- an extra Cd atom in organosilicate glass (SiCOH) with two methyl groups to three Si, charge +1, mean over cells' lowest sites: r²SCAN (remark: this method missed its lab check; the glass is a bond-switching model) nearest-neighbor distance of Cd 2.49 Å